Computed values

Mn1 Sb2 Si1 [P3m1] | LDA | density of states N(E) averaged over approximately E_F ± 0.2 eV 0.580 states/eV per atom | average band velocity magnitude at E_F 3.459 10⁵ m/s | spin polarization near the Fermi level -46.30 % | maximum local spin moment 3.097 μ_B
As2 Se3 [C2/m] | r2SCAN+D4 | theoretical E_g^dir 0.831 eV; vs lab value: As2 Se3 (phase not stated): smallest direct gap = 2.0 eV (single crystal, 300 K, optical absorption)